formula & symmetry & system & theory & volume [Å³/atom] \\
\hline
tetragonal Sn$_2$CaS$_3$ & I4/mmm & - & GGA-PBEsol & 23.4 \\
B4P2AsSb & R3m & at 12 GPa & GFN1-xTB (tight binding) & 12.5 \\